{"compound": "W3MoRu12", "space_group": "Pmm2", "system": "neutral vacant ruthenium site (VRu) (site 5 of 8), 32-atom cell, chemical potentials of the pure elements", "method": "optPBE-vdW", "remark": "doubtful: it includes the strain energy of another functional's geometry", "defect formation energy [eV]": 2.36}
{"compound": "TiPd14Sn", "space_group": "P4/mmm", "system": "neutral Pd vacancy (site 5 of 5), 32-atom cell, from the pure elements", "method": "r2SCAN+D3(BJ)-ATM", "defect formation energy [eV]": 1.44}
{"compound": "La2GeMoO8", "space_group": "I-4", "system": "neutral vacant germanium site (VGe), 48-atom cell, chemical potentials of the pure elements", "method": "GGA-PBEsol", "defect formation energy [eV]": 11.44}
{"compound": "FeAlGe", "space_group": "I4mm", "system": "neutral aluminum on the germanium site (AlGe), 27-atom cell, chemical potentials of the pure elements", "method": "r²SCAN", "defect formation energy [eV]": -0.77}
{"compound": "La2TiIr4Ge3", "space_group": "P-4m2", "system": "neutral interstitial hydrogen atom (H_i), 30-atom cell, chemical potentials of the pure elements", "method": "SCAN+rVV10", "remark": "doubtful: it includes the strain energy of another functional's geometry", "defect formation energy [eV]": -0.24}
{"compound": "Nb10Si7", "space_group": "P-31m", "system": "neutral niobium self-interstitial (Nb_i), Nb-rich environment, 34 atoms per supercell", "method": "r2SCAN+SOC", "defect formation energy [eV]": 3.12}
{"compound": "PdPtSn", "space_group": "P31m", "system": "neutral Sn vacancy (next to 3 Pd and 6 Pt), 27-atom cell, from the pure elements", "method": "PET-OMat-S (machine-learned potential)", "defect formation energy [eV]": 2.20}
{"compound": "Ti10VSb5", "space_group": "C2", "system": "neutral vacant titanium site (Va_Ti) (6-fold site), 32-atom cell, chemical potentials of the pure elements", "method": "r²SCAN", "defect formation energy [eV]": 1.32}
{"compound": "Ir2AuZn4", "space_group": "Cmmm", "system": "neutral vacant gold site (VAu), 28-atom cell, chemical potentials of the pure elements", "method": "r2SCAN+D3(BJ)-ATM+SOC", "defect formation energy [eV]": 0.54}
{"compound": "YMo6Se8", "space_group": "R-3", "system": "neutral Mo-on-Se antisite (next to 4 Mo), 30-atom cell, from the pure elements", "method": "r²SCAN", "defect formation energy [eV]": 4.46}
{"compound": "Ba3GaO5", "space_group": "I4/mcm", "system": "neutral vacant gallium site (VGa), 36-atom cell, chemical potentials of the pure elements", "method": "OFR2", "remark": "doubtful: it includes the strain energy of another functional's geometry", "defect formation energy [eV]": 5.55}
{"compound": "HfTaC2", "space_group": "R-3m", "system": "neutral vacant carbon site (VC), 28-atom cell, chemical potentials of the pure elements", "method": "PET-OMat-S (machine-learned potential)", "defect formation energy [eV]": 1.03}
{"compound": "KNaTiF6", "space_group": "P312", "system": "neutral potassium self-interstitial (K_i), 27-atom cell, chemical potentials of the pure elements", "method": "SevenNet-l3i5 (machine-learned potential)", "defect formation energy [eV]": -1.54}
{"compound": "Y2SSe2", "space_group": "Immm", "system": "neutral sulfur on the selenium site (SSe), 35-atom cell, chemical potentials of the pure elements", "method": "PET-MAD-S 1.6 (machine-learned potential)", "defect formation energy [eV]": -0.40}
{"compound": "La3Y2ScTe6", "space_group": "C2/m", "system": "neutral Te vacancy (next to 3 La, 2 Sc and 1 Y), 36-atom cell, from the pure elements", "method": "HSE", "remark": "doubtful: it includes the strain energy of another functional's geometry", "defect formation energy [eV]": 3.93}
{"compound": "Y8SiBi3Te4", "space_group": "R-3m", "system": "neutral vacant tellurium site (VTe) (site 2 of 2), 32-atom cell, chemical potentials of the pure elements", "method": "PET-OMat-S (machine-learned potential)", "defect formation energy [eV]": 3.71}
{"compound": "CsLiI2", "space_group": "P4/nmm", "system": "neutral I interstitial, 64-atom cell, from the pure elements", "method": "AM05", "remark": "doubtful: it includes the strain energy of another functional's geometry", "defect formation energy [eV]": 0.82}
{"compound": "In3Al4As4Sb3", "space_group": "Cm", "system": "neutral indium on the antimony site (InSb) (site 1 of 3), 42-atom cell, chemical potentials of the pure elements", "method": "r²SCAN", "defect formation energy [eV]": 2.11}
{"compound": "Mo3VS5Se3", "space_group": "P3m1", "system": "neutral Se vacancy (site 2 of 3), 36-atom cell, from the pure elements", "method": "HSE06+D3(BJ)", "remark": "doubtful: it includes the strain energy of another functional's geometry", "defect formation energy [eV]": 3.47}
{"compound": "KNaZn3O4", "space_group": "Cm", "system": "neutral O vacancy (next to 2 Na and 2 Zn), 27-atom cell, from the pure elements", "method": "SevenNet-0+D3(BJ) (machine-learned potential)", "defect formation energy [eV]": 4.15}
{"compound": "Ti2MnTe6", "system": "neutral Te vacancy (next to 1 Mn and 2 Ti) in a sheet, 27-atom cell, from the pure elements", "method": "PET-OMat-S (machine-learned potential)", "defect formation energy [eV]": 1.34}
{"compound": "NbW3S6Te2", "space_group": "Cm", "system": "neutral S vacancy (site 4 of 6), 24-atom cell, from the pure elements", "method": "MACE-MPA-0 (machine-learned potential)", "remark": "doubtful: it includes the strain energy of another functional's geometry", "defect formation energy [eV]": 3.24}
{"compound": "In3Ga2Al2As7", "space_group": "P1", "system": "neutral arsenic on the aluminum site (AsAl) (site 1 of 2), 28-atom cell, chemical potentials of the pure elements", "method": "SevenNet-l3i5 (machine-learned potential)", "defect formation energy [eV]": 1.54}
{"compound": "BaSn2O3", "space_group": "Pca2_1", "system": "neutral vacant tin site (VSn) (site 2 of 2), 24-atom cell, chemical potentials of the pure elements", "method": "DFT-LDA", "remark": "doubtful: it includes the strain energy of another functional's geometry", "defect formation energy [eV]": 2.68}
{"compound": "K2Y4Cu4Se9", "space_group": "C2/m", "system": "neutral selenium self-interstitial (Se_i), 38-atom cell, chemical potentials of the pure elements", "method": "MS-B86bl", "remark": "doubtful: it includes the strain energy of another functional's geometry", "defect formation energy [eV]": 0.87}
{"compound": "Nb2PtPd9", "space_group": "P4/mmm", "system": "neutral vacant palladium site (VPd) (site 3 of 4), 24-atom cell, chemical potentials of the pure elements", "method": "DFT-LDA", "remark": "doubtful: it includes the strain energy of another functional's geometry", "defect formation energy [eV]": 2.54}
{"compound": "Zn7Al", "space_group": "Fm-3m", "system": "neutral vacant aluminum site (VAl), Al-rich environment, 32 atoms per supercell", "method": "GGA-PBEsol", "remark": "doubtful", "defect formation energy [eV]": 0.63}
{"compound": "Ca8BiSb5", "space_group": "I-4", "system": "neutral Ca interstitial, 28-atom cell, from the pure elements", "method": "GGA-PBEsol", "defect formation energy [eV]": 0.44}
{"compound": "Zr2PbC", "space_group": "P6_3/mmc", "system": "neutral zirconium on the lead site (ZrPb), 32-atom cell, chemical potentials of the pure elements", "method": "HSE", "remark": "doubtful: it includes the strain energy of another functional's geometry", "defect formation energy [eV]": 1.61}
{"compound": "CsRbTe3", "space_group": "Cc", "system": "neutral Cs-on-Rb antisite, 30-atom cell, from the pure elements", "method": "DFT-LDA", "remark": "doubtful: it includes the strain energy of another functional's geometry", "defect formation energy [eV]": -0.16}
{"compound": "TaW8Mo3", "space_group": "C2/m", "system": "neutral tungsten on the molybdenum site (WMo) (next to 1 Mo and 7 W), 36-atom cell, chemical potentials of the pure elements", "method": "PET-OMat-S (machine-learned potential)", "defect formation energy [eV]": -0.01}
{"compound": "Mg2Sc2Pd", "space_group": "I4/mmm", "system": "neutral magnesium on the palladium site (MgPd), 25-atom cell, chemical potentials of the pure elements", "method": "rMS-RPBEl", "remark": "doubtful: it includes the strain energy of another functional's geometry", "defect formation energy [eV]": 2.01}